compound & system & functional & highest filled level relative to the vacuum (on the atom's side) [eV] & lowest empty level relative to the vacuum (on the atom's side) [eV] \\
\hline
free-standing h-BN monolayer with one B vacancy and one Ag adatom, at 4% biaxial tensile strain & where it lands, in a periodic sheet of 71 atoms & r2SCAN+rVV10 & -5.84 & -4.31 \\
single Li atom on freestanding monolayer 1H-MoSe$_{2}$ with one Mo and three adjacent Se atoms removed from the upper face & where it lands from above, in a periodic sheet of 77 atoms & HSE06+rVV10 on r2SCAN+rVV10 geometries & -5.35 & -4.59 \\